Simulation summary

## bare W(110) surface, MoCl5 adsorbed on a full inhibitor layer of 1-hexene (bound by BuCHCH2 → C6H11* + ½ H2; 3.4 per nm²), less one molecule per cell,, 1.48 nm² of surface per supercell
r²SCAN+rVV10 results
shortest distance from the molecule's Cl to the surface's W: 2.48 Å
shortest distance from the molecule's Mo to the surface's W: 2.81 Å
height of the precursor's Mo above the undisturbed layer's top heavy atom: -3.0 Å
net Bader charge of the adsorbed molecule: -1.83 e